DFT results

- VCuSb (P4/nmm, no. 129): r²SCAN reflectance dip wavelength 540 nm, dip reflectivity R_dip 47 %